{"formula": "dinickel silicide", "sg": "P-62m, no. 189", "xc": "r²SCAN+rVV10", "near-Fermi-level density of states (DOS, window half-width ≈ 0.2 eV) [states/eV per atom]": 0.316}